- α-alumina in #167, C substitutional on O neighboring a Ge substitutional on Al, charge +1, C1 symmetry, local vibrational mode: the only one: RPBE at r²SCAN's lattice (remark: its lab check passed, but had no case like this; may lie within the host's longitudinal optical band) harmonic vibrational wavenumber 917 cm^-1
- 2H-molybdenum disulfide, F substitutional on S neighboring a N substitutional on S, 2H polytype, at the measured lattice, charge 0, C3v symmetry, local vibrational mode: the 3rd highest of 3, mostly of atoms other than the defect's N and F, in a phonon gap: DFT (r2SCAN) (remark: its lab check passed, but had no case like this) harmonic vibrational wavenumber 257 cm^-1, harmonic wavenumber after ¹⁴N → ¹⁵N isotopic substitution at the defect N atom 257 cm^-1
- α-quartz SiO₂(101̄0), vicinal silanol density 7.6 nm⁻², band of the symmetric Si-C stretch of CH3 bonded to Si (mixed with the symmetric Si-O stretch of O bonded to two Si; one mode per cell) at the reacting site after the step O-H* + SiMe3(NMe2) → O-SiMe3* + HNMe2, A_cell = 1.3 nm²: DFT-PBEsol (remark: such values missed their lab check in r2SCAN+rVV10; the product may have lower forms; less sure, as it couples to atoms that were held) ω_harm 582 cm^-1
- cubic diamond (carbon), substitutional Ge neighboring a native C interstitial, charge +1, C1 but nearly Cs symmetry, local vibrational mode: the 2nd highest of 3 found about its light atoms: PBEsol at r²SCAN's lattice harmonic vibrational wavenumber 1649 cm^-1
- clean (0001) surface of ruthenium, band of the antisymmetric C-H stretch of CH3 bonded to Si (2 modes per cell) at the reacting site before the step SiMe3* → SiMe2* + Me* (earlier: SiMe3(NMe2) dissociates at its bond to NMe2), A_cell = 1.0 nm²: rev-vdW-DF2 (remark: such values missed their lab check in r2SCAN+rVV10) mean harmonic wavenumber weighted by IR intensity 2999 cm^-1
- hydroxylated m-HfO₂(1̄11) with 2.3 terminal and 2.3 bridging OH groups per nm², band of the bend of CH bonded to two C and Ru (mixed with the C-C stretch of CH bonded to two C and Ru; the highest in wavenumber of 6 such; 2 modes per cell) at the reacting site after the step O-H* + RuCp2 → O-Ru(C5H5)* + CpH, A_cell = 1.3 nm²: DFT-PBEsol (remark: such values missed their lab check in r2SCAN+rVV10; the product may have lower forms) mean harmonic wavenumber weighted by IR intensity 1393 cm^-1
- antiferrodistortive strontium titanate, H interstitial, charge +1, C1 but nearly C2v symmetry, local vibrational mode: the 2nd highest of 2, a bend or wag of H across its bond to O: DFT (r2SCAN) (remark: the perfect host has unstable modes in r2SCAN) harmonic vibrational wavenumber 957 cm^-1
- clean (110) surface of molybdenum, band of the up-and-down vibration of H bonded to three Mo (mixed with the in-plane vibration of H bonded to three Mo; the higher in wavenumber of 2 such; one mode per cell) at the reacting site after the step SiH3* → SiH2* + H* (earlier: SiH4 dissociates at its bond to H), A_cell = 1.1 nm²: DFT-PBEsol (remark: such values missed their lab check in r2SCAN+rVV10; the product may have lower forms) ω_harm 1189 cm^-1
- Si(100)-(2×1), with one NH2 and one H on each dimer, and every NH2 on the same side of the row, band of the bend of NH bonded to two Si (the lower in wavenumber of 2 such; one mode per cell) at the reacting site after the step N-H* + SiMe3(NMe2) → N-SiMe3* + HNMe2, 1.2 nm² cell: r²SCAN+rVV10 (remark: the product may have lower forms) ω_harm 543 cm^-1, harmonic vibrational frequency upon H-to-D isotopic substitution 413 cm^-1
- 4H-SiC in P63mc, B on Si's site next to O on C's site, 4H polytype, charge +1, Cs symmetry, local vibrational mode: the highest of 2, mostly of atoms other than the defect's B and O, in a phonon gap: HSE06 at r²SCAN's lattice (remark: its lab check passed, but had no case like this) harmonic vibrational wavenumber 705 cm^-1
- wurtzite GaN in P63mc, Cd on Ga's site next to interstitial Be, charge +1, C1 but nearly Cs symmetry, local vibrational mode: the 4th highest of 7, in a phonon gap: DFT (r2SCAN) (remark: its lab check passed, but had no case like this) harmonic vibrational wavenumber 494 cm^-1
- cubic gallium phosphide, Mg substitutional on Ga neighboring a N substitutional on P, charge -1, C3v symmetry, local vibrational mode: the highest of 3, 2-fold degenerate: RPBE at r²SCAN's lattice harmonic frequency calculated in the 64-atom host supercell with one k-point 506 cm^-1
- (0001) surface of β-Si₃N₄ bearing 6.0 NH₂ and 6.0 NH per square nanometer, band of the symmetric N-H stretch of weakly hydrogen-bonded NH2 bonded to Si (4 modes per cell) at the reacting site before the step N-H* + HfCl4 → N-HfCl3* + HCl, A_cell = 1.5 nm²: r²SCAN+rVV10 (remark: such values missed their lab check in r2SCAN+rVV10) mean harmonic wavenumber weighted by IR intensity 3499 cm^-1, harmonic vibrational frequency upon H-to-D isotopic substitution 2529 cm^-1
- bixbyite In₂O₃(111), clean surface, band of the In-O stretch of O bonded to In and Mo (2 modes per cell) at the reacting site after the step MoO2Cl2 → MoO2Cl* + Cl*, A_cell = 1.8 nm²: DFT-PBEsol (remark: such values missed their lab check in r2SCAN+rVV10; other bonds also changed, which the equation doesn't show; the product may have lower forms; less sure, as it couples to atoms that were held) mean harmonic wavenumber weighted by IR intensity 339 cm^-1
- ordered Hf₀.₅Zr₀.₅O₂ in #7, Si substitutional on Hf neighboring a W substitutional on Hf, polar orthorhombic phase, Hf and Zr in alternate (001) planes, charge +2, C1 symmetry, local vibrational mode: the 2nd highest of 3 found about its light atoms, mainly a stretch of O-Si: HSE06 at r²SCAN's lattice (remark: its lab check passed, but had no case like this) harmonic frequency calculated in the 96-atom host supercell with one k-point 909 cm^-1
- TiN(111):O (full layer at next-N sites) with H on 1 in 3 O, band of the antisymmetric Ti-O stretch of O bonded to Mo and three Ti (one mode per cell) at the reacting site after the step O-H* + MoO2Cl2 → O-MoO2Cl* + HCl, A_cell = 0.9 nm²: r²SCAN+rVV10 (remark: such values missed their lab check in r2SCAN+rVV10; an idealized termination; the product may have lower forms) ω_harm 400 cm^-1, harmonic vibrational frequency upon H-to-D isotopic substitution 398 cm^-1
- zinc-blende boron arsenide, vacant As site neighboring the H interstitial, charge +1, C3v symmetry, local vibrational mode: the highest of 3 found about its light atoms, mainly a stretch of B-H: DFT (r2SCAN) harmonic vibrational wavenumber 2467 cm^-1, harmonic frequency calculated in the 64-atom host supercell with one k-point 2464 cm^-1, harmonic frequency with the defect's H replaced by D 1816 cm^-1, harmonic frequency with ¹⁰B replacing one ¹¹B atom 1.20 Å from the defect's H 2477 cm^-1
- zinc-blende ZnSe in #216, Cl substitutional on Se neighboring the H interstitial, charge 0, C2v symmetry, local vibrational mode: the highest of 4, an asymmetric Zn-H-Zn stretch: HSE06 at r²SCAN's lattice (remark: rough, as the stretch pulls hard on its neighbours) harmonic frequency calculated in the 64-atom host supercell with one k-point 1624 cm^-1
- monoclinic gallium oxide, Al substitutional on Ga neighboring a Si substitutional on Ga, charge +1, at a 6-fold site of Ga and a 4-fold site of Ga, Cs symmetry, local vibrational mode: the highest of 4, mainly a stretch of O-Si: DFT (r2SCAN) (remark: its lab check passed, but had no case like this) harmonic vibrational wavenumber 892 cm^-1, harmonic frequency with the defect's ²⁸Si replaced by ³⁰Si 882 cm^-1, harmonic LVM frequency with one ¹⁶O located 1.65 Å from the defect Si replaced by ¹⁸O 874 cm^-1
- AlN(101̄0) with OH and H coadsorbed one per site on all first-layer Al and N atoms respectively, band of the antisymmetric C-H stretch of CH3 bonded to N (the lower in wavenumber of 2 such; 5 modes per cell) at the reacting site after the step O-H* + Hf(NMe2)4 → O-Hf(NMe2)3* + HNMe2, A_cell = 0.9 nm²: r²SCAN+rVV10 (remark: noisy force constants; the product may have lower forms) mean harmonic wavenumber weighted by IR intensity 2939 cm^-1, anharmonic wavenumber estimated from a Morse potential 2804 cm^-1, harmonic vibrational frequency upon H-to-D isotopic substitution 2176 cm^-1
- clean (111) surface of iridium, band of the antisymmetric N-C stretch of CH3 bonded to N (mixed with the rock of CH3 bonded to N; the lower in wavenumber of 2 such; one mode per cell) at the reacting site after the step SiMe3* → SiMe2* + Me* (earlier: SiMe3(NMe2) dissociates at its bond to NMe2), A_cell = 1.0 nm²: r²SCAN+rVV10 (remark: such values missed their lab check in r2SCAN+rVV10; the product may have lower forms) ω_harm 1011 cm^-1, harmonic vibrational frequency upon H-to-D isotopic substitution 795 cm^-1
- clean (111) surface of aluminum, gain peak (mostly the antisymmetric C-H stretch of CH3 bonded to N) in the infrared difference spectrum (after less before, reacting groups only, field normal to the surface, 20 cm-1 line width) of the step SiMe3(NMe2) → SiMe3* + NMe2*, A_cell = 1.1 nm²: r²SCAN+rVV10 (remark: such values missed their lab check in r2SCAN+rVV10; the product may have lower forms) ω_harm 3035 cm^-1
- alpha-germanium, substitutional S neighboring the O interstitial, at the measured lattice, charge +1, Cs symmetry, local vibrational mode: the highest of 3, an asymmetric Ge-O-Ge stretch: RPBE (remark: the cell may be too small) harmonic frequency calculated in the 64-atom host supercell with one k-point 787 cm^-1
- GaAs(110) with OH and H coadsorbed one per site on all first-layer Ga and As atoms respectively, band of the bend of OH bonded to Ga (5 modes per cell) at the reacting site before the step O-H* + MoO2Cl2 → O-MoO2Cl* + HCl, A_cell = 1.4 nm²: r²SCAN+rVV10 mean harmonic wavenumber weighted by IR intensity 854 cm^-1, harmonic vibrational frequency upon H-to-D isotopic substitution 612 cm^-1